Calculated properties

the reaction SiH2Cl2* → SiH2Cl* + Cl* on Co/Si-terminated CoSi(100) precovered with 3.2 Me-amd per nm², 1.56 nm² cell, Me-amd: N,N'-dimethylacetamidinate; r²SCAN+rVV10//rev-vdW-DF2 (remark: the same calculation in rev-vdW-DF2 missed its lab check on clean surfaces' barriers; the layer has a lower arrangement that the search missed; any barrier to entering the layer is left out; the slab's lower magnetic state isn't used); energy of the transition state relative to the gas-phase reactant: -0.27 eV
the reaction Ru(Me-amd)2(CO)2* → Ru(CH3NC(CH3)NCH2)(Me-amd)(CO)2* + H* on Ru(10-15) precovered with 11.8 H per nm², 1.69 nm² cell, Me-amd: N,N'-dimethylacetamidinate; optB88-vdW//rev-vdW-DF2 (remark: the same calculation in rev-vdW-DF2 missed its lab check on clean surfaces' barriers; any barrier to entering the layer is left out); energy of the transition state relative to the gas-phase reactant: -2.94 eV